Computed values

## hydroxyl-terminated α-Al₂O₃(0001) (15.3 μ-OH/nm²), band of the antisymmetric Al-O stretch of O bonded to two Al and Hf (mixed with the skeletal bend at Al bonded to six O; antisymmetric Al-O stretch of OH bonded to two Al; one mode per cell) at the reacting site after the step O-H* + Hf(OMe)4 → O-Hf(OMe)3* + MeOH, 1.4 nm² surface cell
r²SCAN+rVV10 results
remark: the product may have lower forms
average length of the stretching bonds: 1.833 Å
bond-projected interatomic force constant in Cartesian coordinates: 7.9 eV/Å²

## atomic C adsorbed on Ir(100)
optB88-vdW//rev-vdW-DF2 results
remark: the same calculation in rev-vdW-DF2 missed its lab check
formation energy with CH₄(g) and H₂(g) as reference states: 1.00 eV

## hexagonal lanthana in P3̄m1, substitutional Si impurity at the La site (SiLa), total magnetic moment 1 μB for q = 0 and 0 μB for q = -1, metastable configuration at q = -1
DD-r²SCAN results
remark: one charge is never the lowest (negative U); depends on the cell's size
acceptor ionization energy (0/-1): 5.42 eV
(0/-1) CTL below the CBM: 0.61 eV

## amorphous Ga-Zn oxide (Ga:Zn = 1:1), O atom (bonded to 4 Zn; 3.94 Å from the defect) at an O vacancy holding two H (charge 0; as two H on metals; the missing O was bonded to 2 Ga and 1 Zn; nearest metals Ga at 1.8 Å, Ga at 2.1 Å, Zn at 2.1 Å, Ga at 3.5 Å and Zn at 3.7 Å)
r²SCAN results
remark: such values missed their lab check; a learned potential made the glass
NQCC C_Q for ¹⁷O: 2.01 MHz
EFG tensor asymmetry: 0.52

## B4 zinc(II) oxide, complex of a substitutional Ga impurity at the Zn site and a substitutional Na impurity at the Zn site (GaZn–NaZn), lowest-energy configuration for each charge state
HSE results
remark: not checked against measurements
lowest principal value of the force dipole tensor at defect charge q = 0 (positive when it dilates the crystal): 3.1 eV
intermediate principal elastic dipole component, charge 0 (sign convention: positive = expansive): 4.0 eV
highest principal component of the elastic dipole tensor, P_max (charge state 0, positive for expansion of the host): 5.0 eV

## α-cristobalite SiO₂(101) slab with a surface F density of 4.9 atoms/nm², C atom (in C9H17N2Zr; bonded to H, 2 C and Zr; one of 5 alike) of reacted ZrCp(NMe2)3 (split into C9H17FN2Zr (with F from the slab, with no bond to the surface) and C2H6N (on Si)), at a coverage of 0.61/nm²
HSE06 ΔSCF on r²SCAN+rVV10 geometries results
remark: not checked against measurements; other products may be lower
shift in C 1s binding energy relative to the C with H, 2 C and Zr neighbours in gaseous ZrCp(NMe2)3: 0.44 eV

## N_O near the a-HfO₂/a-InGaZn₄O₇ interface, mixed Ga/Zn coordination (1 Ga, 2 Zn), 4.0 Å inside a-InGaZn₄O₇ from interface 2
HISS results
remark: one site in one model; not converged with the cell's size; the same calculation in HSE06 missed its lab check
effective Hubbard correlation energy U of the defect at charge +2: 1.56 eV
effective Hubbard correlation energy U of the defect at charge +1: -0.62 eV
effective Hubbard correlation energy U of the defect at charge 0: 0.50 eV

## Al₃Ni₂ in P3̄m1, I bound to the Ni vacancy
r²SCAN+rVV10 on rescaled r²SCAN geometries results
remark: not checked against measurements; the lowest interstitial has a host atom off its site, which may take a high barrier to reach; in the undisturbed crystal it would dissolve less, bind to vacancies much more strongly and perhaps move faster
log10 of the vacancy concentration per host atom required to trap 50% of the I at 100 °C: -17.8
log10 of the vacancy concentration per host atom required to trap 50% of the I at 400 °C: -9.9
log10 of the vacancy concentration per host atom required to trap 50% of the I at 800 °C: -6.2

## H diffusing along the (112̄1)[11̄00] STGB of hcp Ru
r²SCAN results
remark: this method missed its lab check
total activation energy for diffusion along [11̄00]: 0.48 eV
total activation energy for diffusion along [112̄6̄]: 0.48 eV
activation energy in the easiest direction minus the bulk value: -0.04 eV
Qgb,min − Q_bulk + E_seg: -0.02 eV

## otherwise pristine InAs(001)-(2×4)β2, reaction C2H5* → C2H5(g) (desorption of a radical) at a surface In atom at the trench's edge, nothing adsorbed on one neighboring As, simulation cell of 2.96 nm²
r²SCAN+rVV10 results
length of the In-C bond to be cleaved, before cleavage: 2.18 Å

## α-phase AlF₃(112̄0), reaction Al* + 3 F* + 2 SiI4(g) → Al vacancy + AlFI2(g) + 2 SiFI3(g) at a top Al atom (originally bonded to 5 F), 1.39 nm² supercell
rev-vdW-DF2//r²SCAN+rVV10 results
remark: r2SCAN+rVV10 missed its lab check on which materials etch
overall reaction energy, normalised to the number of atoms removed: 3.21 eV

## gas-phase dissociative electron attachment e⁻ + SeMe(NiPr2) → Se(NiPr2)⁻ + CH3
ωB97M-V//ωB97X-D3(BJ) results
remark: not checked against measurements
thermodynamic energy threshold E_thr at 0 K: 0.83 eV